Calculated properties

r2SCAN run on excess carbon atom in a-TaC, cell average, transition state limiting the easiest long-range path (remark: a learned potential made the glass) finished: distance from C to the nearest host atom = 1.63 Å, coordination number of C = 4.3